Calculated properties

| compound | case | functional | remark | result |
|---|---|---|---|---|
| perovskite SrTiO3:Ba (3 Ba_Sr per 4 f.u.) | lowest arrangement found, stress-free, space group Pm, pseudocubic axes a ≤ b ≤ c | PBEsol on r2SCAN+rVV10 geometries | not checked against measurements; a lower form of the perovskite cell exists | mean Born effective charge Z*_aa of Ti 6.52 e; mean Born effective charge Z*_bb of Ti 6.39 e; mean cc component of the Born effective charge tensor of Ti 6.39 e; mean Born effective charge Z*_aa of O -3.08 e; mean Born effective charge Z*_bb of O -3.04 e; mean cc component of the Born effective charge tensor of O -3.04 e |
| a (001) superlattice of anatase TiO2 and ZrO2 | 3 and 1 cation planes in turn, stress-free, space group C2, the ideal anatase cell's axes a ≤ b | PBEsol on r2SCAN+rVV10 geometries | not checked against measurements; its symmetry isn't settled | mean Born effective charge Z*_aa of Ti 6.40 e; mean Born effective charge Z*_bb of Ti 6.40 e; mean cc component of the Born effective charge tensor of Ti 5.34 e; mean Born effective charge Z*_aa of Zr 5.32 e; mean Born effective charge Z*_bb of Zr 5.32 e; mean cc component of the Born effective charge tensor of Zr 5.86 e |
| anatase-type TiO2 with 1 Zn on the Ti sublattice and 1 Zn in interstitial positions per 8 formula units | lowest arrangement found, stress-free, space group P1, the ideal anatase cell's axes a ≤ b | PBEsol on r2SCAN+rVV10 geometries | not checked against measurements | mean Born effective charge Z*_aa of Ti 6.19 e; mean Born effective charge Z*_bb of Ti 5.87 e; mean cc component of the Born effective charge tensor of Ti 5.44 e; mean Born effective charge Z*_aa of Zn 2.33 e; mean Born effective charge Z*_bb of Zn 2.32 e; mean cc component of the Born effective charge tensor of Zn 2.58 e |
| perovskite SrTiO3:Zn (1 Zn_Sr per 8 f.u.) | stress-free, space group Amm2, pseudocubic axes a ≤ b ≤ c | PBEsol on r2SCAN+rVV10 geometries | not checked against measurements | mean Born effective charge Z*_aa of Ti 7.01 e; mean Born effective charge Z*_bb of Ti 6.21 e; mean cc component of the Born effective charge tensor of Ti 6.21 e; mean Born effective charge Z*_aa of O -3.16 e; mean Born effective charge Z*_bb of O -2.92 e; mean cc component of the Born effective charge tensor of O -2.92 e |
| rutile TiO2/ZrO2 (110) superlattice | 3 and 1 cation planes in turn, stress-free, space group Pm, the ideal rutile cell's axes a ≤ b | PBEsol on r2SCAN+rVV10 geometries | not checked against measurements; the rutile cell can't hold a distortion that may lower it; functionals give different space groups | mean Born effective charge Z*_aa of Ti 5.40 e; mean Born effective charge Z*_bb of Ti 5.40 e; mean cc component of the Born effective charge tensor of Ti 7.11 e; mean Born effective charge Z*_aa of Zr 6.20 e; mean Born effective charge Z*_bb of Zr 6.20 e; mean cc component of the Born effective charge tensor of Zr 6.38 e |
| rutile TiO2/SnO2 (110) superlattice | 2 and 1 cation planes in turn, stress-free, space group P2/m, the ideal rutile cell's axes a ≤ b | PBEsol on r2SCAN+rVV10 geometries | not checked against measurements; the rutile cell can't hold a distortion that may lower it | mean Born effective charge Z*_aa of Ti 5.25 e; mean Born effective charge Z*_bb of Ti 5.10 e; mean cc component of the Born effective charge tensor of Ti 7.32 e; mean Born effective charge Z*_aa of Sn 4.83 e; mean Born effective charge Z*_bb of Sn 4.90 e; mean cc component of the Born effective charge tensor of Sn 4.36 e |
| rutile phase of TiO2 | (101) film at -2% biaxial strain, space group P21/c, the ideal rutile cell's axes | PBEsol on r2SCAN+rVV10 geometries | not checked against measurements | mean Born effective charge Z*_aa of Ti 6.49 e; mean Born effective charge Z*_bb of Ti 6.38 e; mean cc component of the Born effective charge tensor of Ti 7.56 e; mean Born effective charge Z*_aa of O -3.24 e; mean Born effective charge Z*_bb of O -3.19 e; mean cc component of the Born effective charge tensor of O -3.78 e |
| rutile TiO2/HfO2 (101) superlattice | 2 and 1 cation planes in turn, stress-free, space group P21/c, the ideal rutile cell's axes | PBEsol on r2SCAN+rVV10 geometries | not checked against measurements; the rutile cell can't hold a distortion that may lower it | mean Born effective charge Z*_aa of Ti 6.00 e; mean Born effective charge Z*_bb of Ti 6.22 e; mean cc component of the Born effective charge tensor of Ti 6.79 e; mean Born effective charge Z*_aa of Hf 5.44 e; mean Born effective charge Z*_bb of Hf 5.47 e; mean cc component of the Born effective charge tensor of Hf 7.48 e |
| anatase TiO2 supercell of 8 formula units with 1 Ba substituting for Ti and 2 F for O | lowest arrangement found, stress-free, space group P-42m, the ideal anatase cell's axes a ≤ b | PBEsol on r2SCAN+rVV10 geometries | not checked against measurements | mean Born effective charge Z*_aa of Ti 6.17 e; mean Born effective charge Z*_bb of Ti 6.17 e; mean cc component of the Born effective charge tensor of Ti 5.63 e; mean Born effective charge Z*_aa of Ba 2.57 e; mean Born effective charge Z*_bb of Ba 2.57 e; mean cc component of the Born effective charge tensor of Ba 3.20 e |
| perovskite SrTiO3:Ca (6 Ca_Sr per 8 f.u.) | one quasi-random cell, stress-free, space group P42mc, pseudocubic axes a ≤ b ≤ c | PBEsol on r2SCAN+rVV10 geometries | not checked against measurements | mean Born effective charge Z*_aa of Ti 6.77 e; mean Born effective charge Z*_bb of Ti 6.77 e; mean cc component of the Born effective charge tensor of Ti 6.03 e; mean Born effective charge Z*_aa of O -3.09 e; mean Born effective charge Z*_bb of O -3.09 e; mean cc component of the Born effective charge tensor of O -2.87 e |
| TiO2 in the rutile structure with In on 2 of the Ti sites and Li on 2 of the interstitial sites in 8 formula units | lowest arrangement found, stress-free, space group C2, the ideal rutile cell's axes a ≤ b | PBEsol on r2SCAN+rVV10 geometries | not checked against measurements | mean Born effective charge Z*_aa of Ti 5.19 e; mean Born effective charge Z*_bb of Ti 5.45 e; mean cc component of the Born effective charge tensor of Ti 6.49 e; mean Born effective charge Z*_aa of In 3.69 e; mean Born effective charge Z*_bb of In 3.65 e; mean cc component of the Born effective charge tensor of In 3.89 e |
| TiO2:Lu,Ta (rutile, 1 Lu_Ti + 1 Ta_Ti in 8 f.u.) | lowest arrangement found, stress-free, space group Cm, the ideal rutile cell's axes a ≤ b | PBEsol on r2SCAN+rVV10 geometries | not checked against measurements | mean Born effective charge Z*_aa of Ti 5.85 e; mean Born effective charge Z*_bb of Ti 5.85 e; mean cc component of the Born effective charge tensor of Ti 6.93 e; mean Born effective charge Z*_aa of Lu 4.24 e; mean Born effective charge Z*_bb of Lu 4.24 e; mean cc component of the Born effective charge tensor of Lu 5.20 e |
| Sn-doped rutile TiO2 (1 Sn replacing Ti in 8 formula units) | (101) film clamped to the lattice of RuO2, space group P-1, the ideal rutile cell's axes | PBEsol on r2SCAN+rVV10 geometries | not checked against measurements; for one orientation of the dopants | mean Born effective charge Z*_aa of Ti 6.41 e; mean Born effective charge Z*_bb of Ti 6.11 e; mean cc component of the Born effective charge tensor of Ti 7.38 e; mean Born effective charge Z*_aa of Sn 4.82 e; mean Born effective charge Z*_bb of Sn 4.70 e; mean cc component of the Born effective charge tensor of Sn 5.24 e |
| a (001) superlattice of rutile TiO2 and GeO2 | 1 and 1 cation planes in turn, stress-free, space group Cmmm, the ideal rutile cell's axes a ≤ b | PBEsol on r2SCAN+rVV10 geometries | not checked against measurements | mean Born effective charge Z*_aa of Ti 4.86 e; mean Born effective charge Z*_bb of Ti 4.86 e; mean cc component of the Born effective charge tensor of Ti 7.57 e; mean Born effective charge Z*_aa of Ge 5.14 e; mean Born effective charge Z*_bb of Ge 5.14 e; mean cc component of the Born effective charge tensor of Ge 4.45 e |
| Zr-doped rutile TiO2 (1 Zr replacing Ti in 8 formula units) | (110) film clamped to the lattice of SnO2, space group Cm, the ideal rutile cell's axes a ≤ b | PBEsol on r2SCAN+rVV10 geometries | not checked against measurements; functionals give different space groups; for one orientation of the dopants | mean Born effective charge Z*_aa of Ti 5.64 e; mean Born effective charge Z*_bb of Ti 5.64 e; mean cc component of the Born effective charge tensor of Ti 6.33 e; mean Born effective charge Z*_aa of Zr 6.04 e; mean Born effective charge Z*_bb of Zr 6.04 e; mean cc component of the Born effective charge tensor of Zr 7.34 e |
| TiO2:Al,Ta (rutile, 1 Al_Ti + 1 Ta_Ti in 8 f.u.) | lowest arrangement found, (110) film clamped to the lattice of IrO2, space group Cm, the ideal rutile cell's axes a ≤ b | PBEsol on r2SCAN+rVV10 geometries | not checked against measurements; for one orientation of the dopants | mean Born effective charge Z*_aa of Ti 6.00 e; mean Born effective charge Z*_bb of Ti 6.00 e; mean cc component of the Born effective charge tensor of Ti 6.44 e; mean Born effective charge Z*_aa of Al 3.71 e; mean Born effective charge Z*_bb of Al 3.71 e; mean cc component of the Born effective charge tensor of Al 4.14 e |
| Sn-doped rutile TiO2 (1 Sn replacing Ti in 8 formula units) | (101) film clamped to the lattice of MoO2, space group P1, the ideal rutile cell's axes | PBEsol on r2SCAN+rVV10 geometries | not checked against measurements; for one orientation of the dopants | mean Born effective charge Z*_aa of Ti 5.26 e; mean Born effective charge Z*_bb of Ti 5.50 e; mean cc component of the Born effective charge tensor of Ti 7.23 e; mean Born effective charge Z*_aa of Sn 4.45 e; mean Born effective charge Z*_bb of Sn 4.89 e; mean cc component of the Born effective charge tensor of Sn 5.20 e |
| perovskite CaTiO3 with 7 Sn for Ti in 8 formula units | one quasi-random cell, stress-free, space group P-1, pseudocubic axes a ≤ b ≤ c | PBEsol on r2SCAN+rVV10 geometries | not checked against measurements | mean Born effective charge Z*_aa of Ti 5.74 e; mean Born effective charge Z*_bb of Ti 5.83 e; mean cc component of the Born effective charge tensor of Ti 5.69 e; mean Born effective charge Z*_aa of O -2.29 e; mean Born effective charge Z*_bb of O -2.33 e; mean cc component of the Born effective charge tensor of O -2.32 e |
| TiO2 in the rutile structure with Y on 1 of the Ti sites and Li on 1 of the interstitial sites in 8 formula units | lowest arrangement found, stress-free, space group P1, the ideal rutile cell's axes a ≤ b | PBEsol on r2SCAN+rVV10 geometries | not checked against measurements | mean Born effective charge Z*_aa of Ti 5.04 e; mean Born effective charge Z*_bb of Ti 5.40 e; mean cc component of the Born effective charge tensor of Ti 6.69 e; mean Born effective charge Z*_aa of Y 4.14 e; mean Born effective charge Z*_bb of Y 4.23 e; mean cc component of the Born effective charge tensor of Y 5.03 e |
| In-doped, O-deficient anatase TiO2 (2 In_Ti + 1 V_O in 16 f.u.) | lowest arrangement found, stress-free, space group Pm, the ideal anatase cell's axes a ≤ b | PBEsol on r2SCAN+rVV10 geometries | not checked against measurements | mean Born effective charge Z*_aa of Ti 6.01 e; mean Born effective charge Z*_bb of Ti 6.30 e; mean cc component of the Born effective charge tensor of Ti 5.45 e; mean Born effective charge Z*_aa of In 3.18 e; mean Born effective charge Z*_bb of In 3.95 e; mean cc component of the Born effective charge tensor of In 3.80 e |
| perovskite SrTiO3:Hf (1 Hf_Ti per 4 f.u.) | (001) film at +3% biaxial strain, space group P2, pseudocubic axes a ≤ b | PBEsol on r2SCAN+rVV10 geometries | not checked against measurements; for one orientation of the dopants | mean Born effective charge Z*_aa of Ti 5.64 e; mean Born effective charge Z*_bb of Ti 5.64 e; mean cc component of the Born effective charge tensor of Ti 6.71 e; mean Born effective charge Z*_aa of O -2.79 e; mean Born effective charge Z*_bb of O -2.79 e; mean cc component of the Born effective charge tensor of O -3.03 e |
| rutile phase of TiO2 | (111) film clamped to the lattice of SnO2, space group Cc, the ideal rutile cell's axes a ≤ b | PBEsol on r2SCAN+rVV10 geometries | not checked against measurements | mean Born effective charge Z*_aa of Ti 5.35 e; mean Born effective charge Z*_bb of Ti 5.35 e; mean cc component of the Born effective charge tensor of Ti 7.12 e; mean Born effective charge Z*_aa of O -2.68 e; mean Born effective charge Z*_bb of O -2.68 e; mean cc component of the Born effective charge tensor of O -3.56 e |
| Zr-doped rutile TiO2 (3 Zr replacing Ti in 8 formula units) | one quasi-random cell, stress-free, space group Cm, the ideal rutile cell's axes a ≤ b | PBEsol on r2SCAN+rVV10 geometries | not checked against measurements | mean Born effective charge Z*_aa of Ti 5.78 e; mean Born effective charge Z*_bb of Ti 5.68 e; mean cc component of the Born effective charge tensor of Ti 7.07 e; mean Born effective charge Z*_aa of Zr 5.76 e; mean Born effective charge Z*_bb of Zr 5.79 e; mean cc component of the Born effective charge tensor of Zr 6.95 e |
| rutile phase of TiO2 | (110) film strained 25% of the way to the lattice of MoO2, space group Imma, the ideal rutile cell's axes a ≤ b | PBEsol on r2SCAN+rVV10 geometries | not checked against measurements | mean Born effective charge Z*_aa of Ti 6.05 e; mean Born effective charge Z*_bb of Ti 6.05 e; mean cc component of the Born effective charge tensor of Ti 7.62 e; mean Born effective charge Z*_aa of O -3.02 e; mean Born effective charge Z*_bb of O -3.02 e; mean cc component of the Born effective charge tensor of O -3.81 e |
| Zr-doped rutile TiO2 (1 Zr replacing Ti in 8 formula units) | (110) film at 0% biaxial strain, space group C2/m, the ideal rutile cell's axes a ≤ b | PBEsol on r2SCAN+rVV10 geometries | not checked against measurements; for one orientation of the dopants | mean Born effective charge Z*_aa of Ti 5.99 e; mean Born effective charge Z*_bb of Ti 5.99 e; mean cc component of the Born effective charge tensor of Ti 7.37 e; mean Born effective charge Z*_aa of Zr 6.00 e; mean Born effective charge Z*_bb of Zr 6.00 e; mean cc component of the Born effective charge tensor of Zr 7.16 e |
| anatase TiO2 with 2 Y for Ti and 1 Mo for Ti in 8 formula units | lowest arrangement found, stress-free, space group P1, the ideal anatase cell's axes a ≤ b | PBEsol on r2SCAN+rVV10 geometries | not checked against measurements; the anatase cell is partly reconstructed | mean Born effective charge Z*_aa of Ti 6.03 e; mean Born effective charge Z*_bb of Ti 6.03 e; mean cc component of the Born effective charge tensor of Ti 4.69 e; mean Born effective charge Z*_aa of Y 4.33 e; mean Born effective charge Z*_bb of Y 4.66 e; mean cc component of the Born effective charge tensor of Y 4.55 e |
| TiO2 in the rutile structure with Nd on 1 of the Ti sites and H on 1 of the interstitial sites in 8 formula units | lowest arrangement found, stress-free, space group P1, the ideal rutile cell's axes a ≤ b | PBEsol on r2SCAN+rVV10 geometries | not checked against measurements; the rutile cell is partly reconstructed | mean Born effective charge Z*_aa of Ti 5.39 e; mean Born effective charge Z*_bb of Ti 5.40 e; mean cc component of the Born effective charge tensor of Ti 6.44 e; mean Born effective charge Z*_aa of Nd 4.32 e; mean Born effective charge Z*_bb of Nd 4.15 e; mean cc component of the Born effective charge tensor of Nd 5.00 e |
| Ba-doped, O-deficient anatase TiO2 (1 Ba_Ti + 1 V_O in 12 f.u.) | lowest arrangement found, stress-free, space group P1, the ideal anatase cell's axes a ≤ b | PBEsol on r2SCAN+rVV10 geometries | not checked against measurements; the anatase cell is partly reconstructed | mean Born effective charge Z*_aa of Ti 5.72 e; mean Born effective charge Z*_bb of Ti 6.19 e; mean cc component of the Born effective charge tensor of Ti 5.37 e; mean Born effective charge Z*_aa of Ba 3.12 e; mean Born effective charge Z*_bb of Ba 2.55 e; mean cc component of the Born effective charge tensor of Ba 3.20 e |
| rutile TiO2 with 1 Ti replaced by Pb and 1 oxygen vacancy in a supercell of 12 formula units | lowest arrangement found, stress-free, space group Pm, the ideal rutile cell's axes a ≤ b | PBEsol on r2SCAN+rVV10 geometries | not checked against measurements; the rutile cell is partly reconstructed; the rutile cell can't hold a distortion that may lower it | mean Born effective charge Z*_aa of Ti 5.70 e; mean Born effective charge Z*_bb of Ti 5.70 e; mean cc component of the Born effective charge tensor of Ti 6.86 e; mean Born effective charge Z*_aa of Pb 3.93 e; mean Born effective charge Z*_bb of Pb 3.93 e; mean cc component of the Born effective charge tensor of Pb 3.11 e |
| La/F co-substituted rutile TiO2 (2 Ti-site La and 2 O-site F per 8 f.u.) | lowest arrangement found, stress-free, space group P1, the ideal rutile cell's axes a ≤ b | PBEsol on r2SCAN+rVV10 geometries | not checked against measurements; the rutile cell is partly reconstructed | mean Born effective charge Z*_aa of Ti 4.77 e; mean Born effective charge Z*_bb of Ti 4.96 e; mean cc component of the Born effective charge tensor of Ti 6.06 e; mean Born effective charge Z*_aa of La 4.25 e; mean Born effective charge Z*_bb of La 4.65 e; mean cc component of the Born effective charge tensor of La 4.33 e |
| anatase TiO2 with 1 V for Ti and 1 N for O in 8 formula units | lowest arrangement found, stress-free, space group Cm, the ideal anatase cell's axes a ≤ b | PBEsol on r2SCAN+rVV10 geometries | not checked against measurements | mean Born effective charge Z*_aa of Ti 6.65 e; mean Born effective charge Z*_bb of Ti 6.21 e; mean cc component of the Born effective charge tensor of Ti 5.82 e; mean Born effective charge Z*_aa of V 6.03 e; mean Born effective charge Z*_bb of V 5.13 e; mean cc component of the Born effective charge tensor of V 4.96 e |
| anatase TiO2 supercell of 8 formula units with 2 Sc substituting for Ti and 2 Cl for O | lowest arrangement found, stress-free, space group P1, the ideal anatase cell's axes a ≤ b | PBEsol on r2SCAN+rVV10 geometries | not checked against measurements | mean Born effective charge Z*_aa of Ti 5.64 e; mean Born effective charge Z*_bb of Ti 6.02 e; mean cc component of the Born effective charge tensor of Ti 4.05 e; mean Born effective charge Z*_aa of Sc 4.22 e; mean Born effective charge Z*_bb of Sc 4.60 e; mean cc component of the Born effective charge tensor of Sc 3.29 e |